Crystal  Symmetry  Case  Theory  Remark  Defect formation energy [eV]
triclinic In$_{3}$GaSe$_{4}$ (indium gallium selenide)  P1  neutral In on the Ga site (site 1 of 2), pure-element reservoirs, 32-atom supercell  PET-OMat-S+D3(BJ) (machine-learned potential)  -  0.05
trigonal AlCHf$_{3}$N  P-3m1  neutral Hf interstitial, pure-element reservoirs, 48-atom supercell  r2SCAN+SOC  doubtful: it includes the strain energy of another functional's geometry  1.96
orthorhombic GeMo$_{2}$Si$_{9}$W$_{3}$  Fmm2  neutral missing W atom (next to 10 Si), pure-element reservoirs, 45-atom supercell  r2SCAN+rVV10  -  3.58
hexagonal intermetallic Ba$_{5}$InAl$_{5}$  P-6m2  neutral interstitial H atom, pure-element reservoirs, 33-atom supercell  mBEEF  doubtful: it includes the strain energy of another functional's geometry  -0.45
tetragonal intermetallic FePtNi$_{2}$  I4/mmm  neutral missing Pt atom, pure-element reservoirs, 32-atom supercell  SevenNet-l3i5 (machine-learned potential)  -  1.93
hexagonal intermetallic HfZr$_{2}$  P6/mmm  neutral Zr on the Hf site, 36-atom supercell, Zr-rich conditions  DFT-HSE06  doubtful: it includes the strain energy of another functional's geometry  0.00
cubic intermetallic Cu$_{7}$Al  Fm-3m  neutral Al on the Cu site (next to 2 Al and 10 Cu), 32-atom supercell, Cu-rich conditions  DFT-r2SCAN  -  0.41
monoclinic intermetallic Ca$_{3}$Pt$_{2}$Ga$_{9}$  C2/m  neutral missing Ga atom (5-fold site), pure-element reservoirs, 28-atom supercell  DFT-r2SCAN  -  1.24
monoclinic GeHfO$_{8}$Ti$_{2}$  Pm  neutral missing O atom (site 7 of 8), pure-element reservoirs, 24-atom supercell  MACE-MPA-0 (machine-learned potential)  doubtful  5.36
cubic SrAu$_{4}$Sb (strontium gold antimonide)  F-43m  neutral interstitial O atom, pure-element reservoirs, 24-atom supercell  LAK  doubtful: it includes the strain energy of another functional's geometry  -1.21
rhombohedral Cd$_{2}$S$_{2}$SeZn  R3  neutral missing Zn atom (next to 4 S), pure-element reservoirs, 48-atom supercell  MACE-MPA-0 (machine-learned potential)  -  2.25
trigonal S$_{5}$Se$_{2}$TeZn$_{8}$  P3m1  neutral Te on the Zn site (site 5 of 8), pure-element reservoirs, 48-atom supercell  PET-OMat-S (machine-learned potential)  -  3.42